Calculated properties

## bare Cu(100), MoCl5 adsorbed on a full inhibitor layer of butanethiol (bound by BuSH → C4H9S* + ½ H2; 5.9 per nm²), 1.01 nm² cell
transition-state theory on optB88-vdW//r²SCAN+rVV10 results
remark: not checked against measurements; each molecule is taken to wait as the bound ion; the adsorbed precursor is ionized, so this holds only at about one per cell; with estimated vibrations
activation energy of non-dissociative desorption at 400 °C (Arrhenius): 1.16 eV
lg(k_des/s⁻¹), molecular desorption, T = 250 °C: 5.6
lg(k_des/s⁻¹), molecular desorption, T = 400 °C: 8.1
lg(k_des/s⁻¹), molecular desorption, T = 550 °C: 9.7

## amorphous Si3N4 with 4.3 NH2 and 4.3 NH per nm², tetrakis(dimethylamido)hafnium adsorbed on a full inhibitor layer of 1,2-ethanedithiol (bound by ethanedithiol + NH2* → C2H5S2* + NH3; 3.4 per nm²), less one molecule per cell,, 1.16 nm² cell
transition-state theory on optB88-vdW//r²SCAN+rVV10 results
remark: not checked against measurements; one patch of a glass that a learned potential made; the reference layer relaxed to a lower form; the slab has a lower form; with estimated vibrations
activation energy of non-dissociative desorption at 250 °C (Arrhenius): 1.10 eV
lg(k_des/s⁻¹), molecular desorption, T = 150 °C: 7.3
lg(k_des/s⁻¹), molecular desorption, T = 250 °C: 9.8
lg(k_des/s⁻¹), molecular desorption, T = 350 °C: 11.5

## Si(100) (2×1) reconstructed surface with every dimer atom capped by one Cl, bis(ethylbenzene)molybdenum adsorbed, 1.18 nm² supercell
transition-state theory on rev-vdW-DF2//r²SCAN+rVV10 results
remark: not checked against measurements; a structure isn't fully relaxed; an electron probably moves on adsorption
activation energy of non-dissociative desorption at 250 °C (Arrhenius): 0.93 eV
lg(k_des/s⁻¹), molecular desorption, T = 150 °C: 7.0
lg(k_des/s⁻¹), molecular desorption, T = 250 °C: 9.2
lg(k_des/s⁻¹), molecular desorption, T = 350 °C: 10.6
lg(k_des/s⁻¹), molecular desorption, T = 450 °C: 11.6

## a-HfO₂ with a surface OH coverage of 6.7 per nm², HfCl4 adsorbed on a full inhibitor layer of aniline (bound by aniline + OH* → C6H6N* + H2O; 4.2 per nm²), less one molecule per cell,, 1.19 nm² supercell
transition-state theory on r²SCAN+rVV10 results
remark: not checked against measurements; it binds more strongly between the inhibitors; one patch of a glass that a learned potential made; rates may be too high at low temperature; with estimated vibrations
activation energy of non-dissociative desorption at 250 °C (Arrhenius): 0.78 eV
log10 of the pre-exponential factor for molecular desorption in s⁻¹ at 250 °C: 18.2
lg(k_des/s⁻¹), molecular desorption, T = 150 °C: 8.9
lg(k_des/s⁻¹), molecular desorption, T = 250 °C: 10.7
lg(k_des/s⁻¹), molecular desorption, T = 350 °C: 11.9

## a-SiO₂ with a surface OH coverage of 4.1 per nm², (1,3-cyclohexadiene)(methylcyclopentadienyl)iridium adsorbed on a full inhibitor layer of (dimethylamino)trimethylsilane (bound by SiMe3(NMe2) + H* → SiC3H9* + C2H7N; 2.8 per nm²), less one molecule per cell,, 1.45 nm² supercell
transition-state theory on r²SCAN+rVV10 results
remark: not checked against measurements; one patch of a glass that a learned potential made; the slab has a lower form; with estimated vibrations
activation energy of non-dissociative desorption at 250 °C (Arrhenius): 0.60 eV
log10 of the pre-exponential factor for molecular desorption in s⁻¹ at 250 °C: 18.3
lg(k_des/s⁻¹), molecular desorption, T = 150 °C: 11.1
lg(k_des/s⁻¹), molecular desorption, T = 250 °C: 12.5

## wurtzite-structure (B4) CoO(0001) with 5.7 bridging OH per nm², standing in for the native oxide of cobalt, tricarbonyl(trimethylenemethane)ruthenium adsorbed on a full inhibitor layer of aniline (bound by aniline + OH* → C6H6N* + H2O; 3.6 per nm²), 1.40 nm² supercell
transition-state theory on optB88-vdW//r²SCAN+rVV10 results
remark: not checked against measurements; this method nearly closes the oxide's gap; with estimated vibrations
activation energy of non-dissociative desorption at 250 °C (Arrhenius): 0.70 eV
lg(k_des/s⁻¹), molecular desorption, T = 150 °C: 9.1
lg(k_des/s⁻¹), molecular desorption, T = 250 °C: 10.8
lg(k_des/s⁻¹), molecular desorption, T = 350 °C: 11.8

## bare (110) face of molybdenum, MoCl5 adsorbed on a full inhibitor layer of butyltrihydroxysilane (bound by Si(nBu)(OH)3 → SiC4H11O3* + ½ H2; 5.2 per nm²), 1.54 nm² supercell
transition-state theory on optB88-vdW//r²SCAN+rVV10 results
remark: not checked against measurements; each molecule is taken to wait as the bound ion; the adsorbed precursor is ionized, so this holds only at about one per cell; the reference layer relaxed to a lower form; with estimated vibrations
activation energy of non-dissociative desorption at 400 °C (Arrhenius): 1.50 eV
lg(k_des/s⁻¹), molecular desorption, T = 250 °C: 2.4
lg(k_des/s⁻¹), molecular desorption, T = 400 °C: 5.6
lg(k_des/s⁻¹), molecular desorption, T = 550 °C: 7.6

## OH-terminated a-WO₃ (4.1 OH/nm²) as a model for tungsten native oxide, MoO2Cl2 adsorbed on a full inhibitor layer of 3-hexyne (bound by hexyne + H* → C6H11*; 2.7 per nm²), less one molecule per cell,, 1.46 nm² supercell
transition-state theory on HSE06-D3(BJ)//r²SCAN+rVV10 results
remark: not checked against measurements; one patch of a glass that a learned potential made; with estimated vibrations
activation energy of non-dissociative desorption at 400 °C (Arrhenius): 0.61 eV
lg(k_des/s⁻¹), molecular desorption, T = 250 °C: 10.5
lg(k_des/s⁻¹), molecular desorption, T = 400 °C: 11.8
lg(k_des/s⁻¹), molecular desorption, T = 550 °C: 12.7

## pristine (100) surface of TiC, bis(cyclopentadienyl)ruthenium adsorbed, 1.21 nm² supercell
transition-state theory on r²SCAN+rVV10 results
remark: not checked against measurements
activation energy of non-dissociative desorption at 250 °C (Arrhenius): 0.58 eV
log10 of the pre-exponential factor for molecular desorption in s⁻¹ at 250 °C: 15.9
lg(k_des/s⁻¹), molecular desorption, T = 150 °C: 9.0
lg(k_des/s⁻¹), molecular desorption, T = 250 °C: 10.4
lg(k_des/s⁻¹), molecular desorption, T = 350 °C: 11.2
lg(k_des/s⁻¹), molecular desorption, T = 450 °C: 11.8

## bare W(110), MoO2Br2 adsorbed on a full inhibitor layer of bis(dimethylamino)dimethylsilane (bound by SiMe2(NMe2)2 → SiC4H12N* + C2H6N*; 1.3 per nm²), less one molecule per cell,, 1.48 nm² cell
transition-state theory on rev-vdW-DF2//r²SCAN+rVV10 results
remark: not checked against measurements; with estimated vibrations
activation energy of non-dissociative desorption at 400 °C (Arrhenius): 3.96 eV
lg(k_des/s⁻¹), molecular desorption, T = 250 °C: -19.0
lg(k_des/s⁻¹), molecular desorption, T = 400 °C: -10.5
lg(k_des/s⁻¹), molecular desorption, T = 550 °C: -5.1

## bare (0001) face of ruthenium, H2O adsorbed on a full inhibitor layer of octylphosphonic acid (bound by OctPO3H2 → PC8H18O3* + ½ H2; 5.7 per nm²), 1.57 nm² supercell
transition-state theory on optB88-vdW//r²SCAN+rVV10 results
remark: r2SCAN+rVV10 missed its lab check on layers' densities and losses; includes a rearrangement of the surface
activation energy of non-dissociative desorption at 250 °C (Arrhenius): 0.87 eV
lg(k_des/s⁻¹), molecular desorption, T = 150 °C: 6.6
lg(k_des/s⁻¹), molecular desorption, T = 250 °C: 8.6
lg(k_des/s⁻¹), molecular desorption, T = 350 °C: 9.9
lg(k_des/s⁻¹), molecular desorption, T = 450 °C: 10.9

## a-Al₂O₃ with a surface OH coverage of 7.2 per nm², bis(acetylacetonato)dioxomolybdenum adsorbed on a full inhibitor layer of acetic acid (bound by AcOH + OH* → C2H3O2* + H2O; 5.4 per nm²), less one molecule per cell,, 1.11 nm² supercell
transition-state theory on optB88-vdW//r²SCAN+rVV10 results
remark: not checked against measurements; one patch of a glass that a learned potential made; the reference layer relaxed to a lower form; the slab has a lower form; with estimated vibrations
activation energy of non-dissociative desorption at 250 °C (Arrhenius): 1.34 eV
lg(k_des/s⁻¹), molecular desorption, T = 150 °C: 2.6
lg(k_des/s⁻¹), molecular desorption, T = 250 °C: 5.7
lg(k_des/s⁻¹), molecular desorption, T = 350 °C: 7.7

## bare (111) face of platinum, MoCl5 adsorbed on a full inhibitor layer of butanethiol (bound by BuSH → C4H9S* + ½ H2; 5.4 per nm²), less one molecule per cell,, 1.67 nm² supercell
transition-state theory on optB88-vdW//r²SCAN+rVV10 results
remark: not checked against measurements; the inhibitors move aside, over an unknown barrier; with estimated vibrations
activation energy of non-dissociative desorption at 400 °C (Arrhenius): 1.41 eV
lg(k_des/s⁻¹), molecular desorption, T = 250 °C: 4.5
lg(k_des/s⁻¹), molecular desorption, T = 400 °C: 7.6
lg(k_des/s⁻¹), molecular desorption, T = 550 °C: 9.5

## pristine (100) surface of TiN, tris(methylcyclopentadienyl)yttrium adsorbed on a full inhibitor layer of butanethiol (bound by BuSH → C4H9S* + ½ H2; 5.6 per nm²), less one molecule per cell,, 1.78 nm² supercell
transition-state theory on optB88-vdW//r²SCAN+rVV10 results
remark: not checked against measurements; its electronic state is in doubt; the reference layer relaxed to a lower form; with estimated vibrations
activation energy of non-dissociative desorption at 250 °C (Arrhenius): 0.78 eV
lg(k_des/s⁻¹), molecular desorption, T = 150 °C: 8.9
lg(k_des/s⁻¹), molecular desorption, T = 250 °C: 10.7
lg(k_des/s⁻¹), molecular desorption, T = 350 °C: 11.9

## bare CoSi₂(111) with the surface stacking sequence Si/Co/Si, tetrakis(dimethylamido)hafnium adsorbed on a full inhibitor layer of aniline (bound by aniline → C6H6N* + H*; 3.6 per nm²), 1.10 nm² supercell
transition-state theory on r²SCAN+rVV10 results
remark: not checked against measurements; with estimated vibrations
activation energy of non-dissociative desorption at 250 °C (Arrhenius): 0.65 eV
log10 of the pre-exponential factor for molecular desorption in s⁻¹ at 250 °C: 19.1
lg(k_des/s⁻¹), molecular desorption, T = 150 °C: 11.3
lg(k_des/s⁻¹), molecular desorption, T = 250 °C: 12.8

## hydroxylated rutile SnO₂(110), with 4.7 terminal OH and 4.7 bridging OH per nm², MoF6 adsorbed, 1.29 nm² supercell
transition-state theory on r²SCAN+rVV10 results
remark: not checked against measurements; includes a surface proton's move; sensitive to the slab's thickness
activation energy of non-dissociative desorption at 250 °C (Arrhenius): 1.22 eV
log10 of the pre-exponential factor for molecular desorption in s⁻¹ at 250 °C: 17.5
lg(k_des/s⁻¹), molecular desorption, T = 150 °C: 2.9
lg(k_des/s⁻¹), molecular desorption, T = 250 °C: 5.7
lg(k_des/s⁻¹), molecular desorption, T = 350 °C: 7.6
lg(k_des/s⁻¹), molecular desorption, T = 450 °C: 8.9